First-principles data

Within LDA on PBEsol geometries, F randomly substituted for Mo in cubic Mo (molybdenum) (space group Im-3m, cubic) (3.0 for every 100 atomic sites of the perfect crystal) (remark: many defects may have changed form on relaxing) is found to have a g(E_F), electronic density of states per atom at the Fermi level of 0.60 states/(eV atom).